We ran HSE06 on Pu2LiK3S6 (space group No. 12) and found that its calculated minimum direct band gap is 1.76 eV.
We ran r²SCAN on Ir6RhCo (space group No. 123) and found that its absolute value of the spin moment μS at the Co site (SOC included) is 1.97 Bohr magnetons.
When K4VC6N6 (space group No. 14) is calculated with r²SCAN, the valence-band separation Ev1 − Ev2 within the VBM spin channel is 0.00 eV and the E_VBM − E_VBM(opposite spin) is 0.01 eV.
We ran r²SCAN+rVV10 on K2SiSeS2 (space group C2/m) and found that its Vzz(Si) is -3.32 ×10²¹ V/m², its η of the EFG at Si is 0.71, its Vzz(Se) is 30.0 ×10²¹ V/m² and its η of the EFG at Se is 0.07.
We ran r²SCAN+rVV10 on La2CuSb4 (space group P-4m2) and found that its N(EF) is 0.35 per eV per atom.
We ran r²SCAN on Sr2Rh3PdAs4 (space group P-4m2) and found that its Vzz(Sr) is -0.37 ×10²¹ V/m², its η of the EFG at Sr is 0.69, its abs(CQ) for Sr is 2.75 MHz and its maximum strontium nuclear quadrupole resonance (NQR) frequency is 0.439 MHz.
When AlRb3H6 (space group No. 225) is calculated with HSE06, the calculated minimum direct band gap is 4.17 eV and the calculated Eg^SOC is 3.77 eV.
When Ni6MgAs4 (space group No. 187) is calculated with r²SCAN, the N(EF) is 0.51 per eV per atom.
We ran r²SCAN on K3Sb2N2O6F7 (space group No. 12) and found that its mean K Bader volume is 18.6 Å^3, its mean Sb Bader volume is 18.4 Å^3, its mean N Bader volume is 5.3 Å^3, its mean O Bader volume is 14.6 Å^3 and its mean F Bader volume is 15.3 Å^3.
When Mg3Ni2Ag (space group P4/mmm) is calculated with r²SCAN, the dNN(Mg–Ni) is 2.62 Å and the dNN(Mg–Ag) is 2.89 Å.
When ErSm2Rb3Te6 (space group No. 12) is calculated with r²SCAN+rVV10, the electron effective mass me* along the a direction is 0.42 m0, the me* along b is 0.42 m0 and the effective mass of electrons along the ab-plane normal is 0.72 m0.
We ran r²SCAN on La6PtGa2 (space group P-62m) and found that its interband ε2 averaged over 800–2500 nm is 55.